DFT results

Calculations on ZnInGeAs$_3$ in #8 with MACE-MPA-0 (machine-learned potential) yield a mean atomic volume of 25.6 Å³/atom.
Calculations on Fe$_2$Ga$_3$(0001) in #164 (4.9 Å film) with HSEsol yield a mean density of states in a window of roughly ±0.2 eV centred on E$_F$ of 0.343 states/eV per atom, a DOS spin polarization near E$_F$ of -21.52 % and a largest on-site spin moment of 2.663 Bohr magnetons.